compound & case & method & remark & Hf 4f7/2 XPS peak position on a binding-energy scale zeroed at the adsorbate-free surface's vacuum level and calibrated with one measured line [eV] \\
\hline
surface-hydroxylated m-HfO$_{2}$(001) (7.6 OH_br/nm²) & surface Hf atom (bonded to 6 O, and to N of the adsorbate; 1.0 Å below the adsorbate-free surface's top heavy atom) beside reacted Hf(NMe2)4 (turned into C8H25HfN4 (with H from the slab, on Hf and O)), coverage 0.95 per nm² & PBEsol ΔSCF on r2SCAN+rVV10 geometries & its lab check passed, but had no case like this; its calibration, in a metal, may not carry over; other products may be lower; less sure for a transition metal in a compound & 21.03 \\
α-cristobalite SiO2(101) with 4.9 single silanols per nm² & Hf atom (in C6H17HfN2Se; bonded to 2 N and Se, and to 2 O of the surface) of the adsorbed product of the step O-Hf(NEtMe)3* + H2Se → O-Hf(NEtMe)2(SeH)* + HNEtMe (earlier: Hf(NEtMe)4 binds at O-H and loses NEtMe as HNEtMe), coverage 0.61 per nm² & r2SCAN ΔSCF on r2SCAN+rVV10 geometries & its lab check passed, but had no case like this; its calibration, in a metal, may not carry over; the product may have lower forms; less sure for a transition metal in a compound & 21.02 \\